DFT results

Task: estimate the DFT (r2SCAN) result for the (0001) surface plane of TiV2Au2C2 [R-3m, no. 166].
Answer: work function 4.21 eV

Task: estimate the DFT (r2SCAN) result for the (310) surface plane of W3Ni2N [P4132, no. 213] (spin polarisation off).
Answer: work function 4.54 eV

Q: What does DFT (r2SCAN) give for the (0001) surface plane of CsSc4RuS4 [R-3m, no. 166]?
A: The work function is 2.06 eV.

Task: estimate the DFT-PBEsol result for the (001) surface plane of tetragonal tungsten monoboride.
Answer: work function 4.71 eV

Task: estimate the DFT (r2SCAN) result for the (10-10) surface of Co2RuAl3 [P-3m1] (no spin).
Answer: work function 4.59 eV

Task: estimate the DFT (r2SCAN) result for the (10-12) surface plane of CaAl3 [P63/mmc, no. 194].
Answer: work function 3.29 eV

Task: estimate the DFT (r2SCAN) result for the (01-12) surface plane of La3Ni4O12 [R-3c, no. 167].
Answer: work function 4.71 eV

Task: estimate the DFT-PBEsol result for the (100) surface plane of NaCu4Cd7 [P4/mbm, no. 127].
Answer: work function 3.76 eV

Task: estimate the DFT (r2SCAN) result for the (170) surface of CaLaGe3 [Cmcm].
Answer: work function 3.59 eV

Task: estimate the DFT (r2SCAN) result for the (121) surface plane of Nb3Ir2B4 [Immm, no. 71].
Answer: work function 4.74 eV

Task: estimate the DFT-PBEsol result for the (310) surface plane of Hf2TaSi2 [P4/mbm, no. 127].
Answer: work function 4.20 eV

Q: What does DFT-PBEsol give for the (2-1-12) surface plane of Ta6CN2 [P312, no. 149]?
A: The work function is 3.75 eV.